First-principles data

## zinc germanium nitride (ZnGeN$_{2}$) (R$\bar{3}$m)
PBE0@PBE results
calculated E$_{g}$^dir: 2.797 eV
experimental value: ZnGeN2 (orthorhombic, Pna21): band gap = 3.3 eV

## Ga$_{3}$P$_{2}$Sb (I$\bar{4}$m2)
GGA-PBEsol results
VRH shear modulus G: 42.60 GPa
E$_{VRH}$: 106.4 GPa
C11: 137.4 GPa
C12: 24.63 GPa
C13: 50.19 GPa